Simulation summary

Crystal; Space group; Functional; Remark; ΔEf [eV atom⁻¹]; experimental value
RuIrNiSi₆; P3m1; MACE-MPA-0 (machine-learned potential); -; -0.39; -
NbMoCN; P3m1; MACE-MPA-0 (machine-learned potential); -; -0.40; -
B₄N₃As; Imm2; DFT (LDA); doubtful: it includes the strain energy of another functional's geometry; -0.56; -
YFeGe₂O₇; C2/m; PBE+U; -; -2.49; -
TaSi₃CGe₃; Pmm2; AM05; doubtful: it includes the strain energy of another functional's geometry; 0.23; -
SnW₃Se₆Te₂; Pm; PBE+D3(BJ); -; -0.20; -
Sr₂HfSnO₆; I4/m; WC; -; -3.06; -
MnVN₂; R-3m; MACE-MPA-0 (machine-learned potential); -; -0.60; -
LaYCF; R3m; DFT-PBEsol; -; -1.56; -
HfTa8AlC6; P-6m2; DFT (LDA); doubtful: it includes the strain energy of another functional's geometry; -0.65; -
AlVO4; P-421m; DFT-PBE; -; -2.42; -
La₂PtPdBi₂; R3m; DFT-PBE; -; -0.98; -
GeTiO₄; P6₃mc; MACE-MPA-0 (machine-learned potential); -; -2.46; -
MgZn₃Se₄; Cm; DFT-PBE; -; -0.83; -
Ga₇AlP₈; P-4m2; DFT-PBEsol; -; -0.43; -
In₂GaAs₃; P3m1; PBEsol+D3; doubtful: it includes the strain energy of another functional's geometry; -0.22; -
CSi₉; I-4m2; TPSS; doubtful: it includes the strain energy of another functional's geometry; 0.15; -
W₂Se₃Te; C2/m; DFT (LDA); doubtful: it includes the strain energy of another functional's geometry; -0.42; -
CsTlBr₂; P-3m1; DFT-PBE; -; -1.38; -
Mn₂NiSn; Ama2; DFT-PBEsol; doubtful: it includes the strain energy of another functional's geometry; 0.02; -
MgSnO₂; P4/nmm; DFT (LDA); -; -2.02; -
ScInN₂; P4/mmm; DFT-PBE; -; -0.92; -
Ge3Si2C; P3m1; DFT-PBEsol; -; 0.35; -
HfSnO₄; P-4m2; revPBE; doubtful: it includes the strain energy of another functional's geometry; -2.26; -
Ag₂Cu₃AuSn₂; Pm; DFT (LDA); -; 0.01; -
BiRuFe₂O₆; R3; DFT-PBEsol; doubtful: it includes the strain energy of another functional's geometry; -1.09; -
RuCoPt₂Si₈; P4mm; DFT-PBEsol; -; -0.50; -
ThCu₂Si₂; I4/mmm; AM05; doubtful: it includes the strain energy of another functional's geometry; -0.65; -
Sn₇S₂Se₅; C2/m; DFT-PBEsol; -; -0.44; -
ScNbN2Cl2; P-6m2; rev-vdW-DF2; -; -1.15; -
fluorite-type SnO₂; Fm-3m; DFT-r2SCAN; doubtful: it includes the strain energy of another functional's geometry; -1.62; SnO2 (rutile, P42/mnm): formation enthalpy -580 kJ/mol
TaNb₂CN₂; P3m1; DFT-PBEsol; -; -1.03; -